Computed values

| crystal | system | theory | electronic density of states near the Fermi level (within about 0.4 eV) [states/eV per atom] |
|---|---|---|---|
| δ-Al₃Ni₂ | Pb(Ni), 1/12 substitution | rev-vdW-DF2 | 0.228 |